Within PBEsol, a gallium-on-tin substitution in a sheet of Hf1 Mo1 S6 Sn1 (1 of 4 replaced) (remark: doubtful) is found to have a total spin moment per cell of 1 Bohr magnetons and a maximum site-projected spin moment of 0.884 Bohr magnetons.
A bismuth-on-selenium substitution (site 3 of 3) in a sheet of ordered Sb$_{2}$Se$_{1.5}$Te$_{1.5}$ (1 of 6 replaced) was studied in r²SCAN (remark: doubtful), where its substitution energy equals 1.21 eV.
Within r²SCAN+rVV10, an isolated sheet of vanadium(III) chloride in R$\bar{3}$ (1L nanosheet) is found to have an ionization potential (IP) of 6.56 eV.
An iodine-on-selenium substitution (next to 3 Mo) in Mo1 Se4 Ta1 in P$\bar{6}$m2 (1 of 16 replaced) was studied in PBE+D3(BJ) (remark: doubtful: the average over energy may be far from the value at the Fermi level itself, and can even change the other way), where its D(E) averaged from about 0.4 eV below to about 0.4 eV above E$_{F}$ equals 0.397 states/eV per atom.
Within WC, a (001)-oriented surface of ordered Sn$_{0.75}$Ge$_{0.25}$ in C2/c (7.9 Å thick layer) (remark: doubtful) is found to have a D(E) averaged from about 0.2 eV below to about 0.2 eV above E$_{F}$ of 0.462 states/eV per atom.
Within rSCAN, an isolated sheet of Br1 P1 Pt1 in P3m1 (1L nanosheet) is found to have a calculated smallest valence-to-conduction band gap at the same k-point of 2.277 eV.
Within PBEsol+D3(BJ), a sheet of InGaSeTe in P3m1 (1 layer) (remark: doubtful) is found to have an E$_{vac}$ − E$_{CBM}$ of 4.76 eV.
A neutral selenium-site vacancy (next to 3 W) in ordered W$_{0.5}$Mo$_{0.5}$Se$_{2}$ in P$\bar{6}$m2 ((0001)-oriented, in-plane biaxial strain of -1.6%, supercell size 24 atoms) was studied in PBE+D3(BJ), where its mean outward relaxation of the nearest neighbours around the defect equals -0.078 Å and its maximum atomic displacement in the host lattice equals 0.099 Å.
Within MACE-MPA-0 (machine-learned potential), a (11$\bar{2}$0)-oriented surface of Al1 As1 Ga1 N1 in P3m1 (7.1 Å thick layer) is found to have a γ$_{surf}$ of 0.24 J m-2.
Within PBEsol, a slab cut parallel to the (001) plane of cobalt (~14 Å thick, outermost Co replaced by Rh) is found to have a D(E) averaged from about 0.2 eV below to about 0.2 eV above E$_{F}$ of 1.428 states/eV per atom, a DOS spin polarization near E$_{F}$ of -36.32 % and a maximum site-projected spin moment of 1.692 Bohr magnetons.
A neutral Mg vacancy in MgZnO2 in R-3m (28-atom cell) was studied in PBE, where its total spin moment per cell equals 1.995 Bohr magnetons and its maximum site-projected spin moment equals 0.156 Bohr magnetons.
An indium-on-aluminum substitution in Zr$_{2}$AlN MAX phase (1 of 8 replaced) was studied in PBE, where its substitution energy equals 0.15 eV.
As1 Br1 Pd1 in P2$_{1}$2$_{1}$2$_{1}$ was studied in LAK, where its calculated energy band gap equals 0.00 eV.
Within PBE, Al2 In1 N3 in Cm (remark: doubtful: it includes the strain energy of another functional's geometry) is found to have an enthalpy of formation of -0.85 eV per atom.
SnGeS4 in P2/m was studied in PBE+D3(BJ), where its average interlayer spacing equals 5.766 Å.
Cs3 Cu1 S1 in P6$_{3}$/mmc was studied in SevenNet-l3i5 (machine-learned potential), where its c$_{11}$ equals 18.08 GPa, its c$_{12}$ equals 18.21 GPa, its c$_{13}$ equals 19.34 GPa, its c$_{33}$ equals 42.46 GPa, its c$_{44}$ equals 2.53 GPa and its highest zone-center phonon frequency of the computed cell equals 210.0 1/cm.